[r²SCAN+rVV10 with HSE06 band edges] Cu2MgSiSe4(010) (Pmn21)/CuPN2(110) (I-42d) interface: hole barrier from the film into the substrate = 0.467 eV, electron barrier from the substrate into the film = -0.705 eV
[r²SCAN+rVV10 with HSE06 band edges] PtTe2/GeSe vdW heterojunction: electron barrier from the bottom layer into the top layer = -0.727 eV
[r²SCAN+rVV10] Cu(111) bonded to GeO2(0001) (quartz structure): interface spacing = 2.88 Å
[r2SCAN] Sb3Hf–a-ZrO2 interface (remark: a learned potential made the glass): separated-electrode WF = 4.05 eV, unrelaxed W_sep = 1.36 J/m²
[r²SCAN+rVV10] ZrO2(111) (Fm-3m) on a MgI2(0001) (P-3m1) substrate: work of separation (WoS) = 0.247 J/m², minimum interfacial distance = 3.31 Å, interfacial dipole shift = 0.0832 eV
[r2SCAN] intermetallic MoNi9Ga2 (space group P4/mmm): ΔH_f = -0.21 eV per atom
[r²SCAN+rVV10] I41/a CaWO4(001) on Fd-3m C(100): work of separation (WoS) = 1.41 J/m², minimum interfacial distance = 1.43 Å, interfacial dipole shift = -1.59 eV
[r²SCAN+rVV10] SrTl(110) (Pm-3m) on an InGaP2(100) (P-4m2) [zincblende (110)] substrate: minimum interfacial distance = 3.07 Å, interfacial dipole shift = -1.42 eV
[r²SCAN+rVV10] Fm-3m LaP(100) on P42/mnm TiO2(100): work of separation (WoS) = 0.583 J/m², minimum interfacial distance = 2.50 Å, interfacial dipole shift = -1.20 eV
[r²SCAN+rVV10 with HSE06 band edges] film of TiH2(112) (I4/mmm) on YF3(010) (Pnma) (remark: this method failed a lab check: a barrier's change between two metals on one substrate): n-type SBH = 1.72 eV, p-type SBH = 8.59 eV
[r²SCAN+rVV10] TlErS2(0001) (R-3m) on a SnTe(111) (Fm-3m) substrate: work of separation (WoS) = 0.240 J/m², minimum interfacial distance = 3.23 Å, interfacial dipole shift = -0.171 eV
[r²SCAN+rVV10] bilayer LuBiTe3 (remark: this method failed a lab check: work of separation): reversible work of separation per unit interface area = 0.286 J/m²
[r²SCAN+rVV10] Hf2Ge(101) (I4/mcm) on a Zr2InN(0001) (P63/mmc) substrate: work of separation (WoS) = 3.32 J/m², minimum interfacial distance = 2.64 Å, ΔΦ (film relative to the substrate) = -1.01 eV
[r²SCAN+rVV10] ScS(100) (Fm-3m) on a Ca2Si(001) (Pnma) substrate: minimum interfacial distance = 2.70 Å, interfacial dipole shift = 0.145 eV
[r²SCAN+rVV10 with HSE06 band edges] HfZrO4(001) (P21) [ferroelectric hafnia (100)]/BaTiF6(10-10) (R-3m) interface: hole barrier from the film into the substrate = 2.66 eV, electron barrier from the substrate into the film = 1.75 eV
[r²SCAN+rVV10] SrTiO3(100) (Pm-3m) on a Si(100) (Fd-3m) substrate: minimum interfacial distance = 1.73 Å, interfacial dipole shift = -3.86 eV
[a dielectric-dependent hybrid with spin–orbit coupling] LaLuO3/Ba0.5Sr0.5Hf0.25Ti0.75O3 on YLuO3(001) (remark: this method failed a lab check: barrier for electrons): electron barrier from the first layer into the second layer = -3.34 eV
[r²SCAN+rVV10] Rh(100) (Fm-3m) on a C(100) (Fd-3m) substrate, coincidence cell 2: minimum interfacial distance = 2.00 Å, interfacial dipole shift = -0.157 eV
[r²SCAN+rVV10 with HSE06 band edges] YOI on PtSe2: electron barrier from the bottom layer into the top layer = 1.64 eV
[r²SCAN+rVV10] Na(100) (Im-3m) on a Ni3Sn4(001) (C2/m) substrate: work of separation (WoS) = 1.02 J/m², minimum interfacial distance = 2.87 Å, ΔΦ (film relative to the substrate) = -1.73 eV
[HSE06] barium gallium oxide (Ba3Ga4O9) (space group P-1): HSE06 Fermi surface complexity factor for electrons = 1, smallest principal electron effective mass (HSE06) = 0.37 m₀, largest principal electron effective mass (HSE06) = 0.41 m₀, minimum same-k energy spacing from the lowest conduction band to the next near the conduction band minimum in HSE06 = 1.64 eV, assured N_v*K* for electrons (HSE06) = 1, assured DOS mass m_d* for electrons from HSE06 = 0.39 m₀
[r²SCAN+rVV10] Fm-3m Pd(111) on R-3c Cr2O3(0001) (remark: this method failed a lab check: work of separation): work of separation (WoS) = 1.81 J/m²
[r²SCAN+rVV10 with HSE06 band edges] CaH2(001) (Pnma)/CsBr(110) (Pm-3m) interface, coincidence cell 2: hole barrier from the film into the substrate = 1.43 eV, electron barrier from the substrate into the film = -0.00861 eV
[r²SCAN+rVV10 with HSE06 band edges] FeAs2(101) (Pnnm)/Ba3P4(110) (Fdd2) interface: hole barrier from the film into the substrate = 0.000191 eV, electron barrier from the substrate into the film = 0.253 eV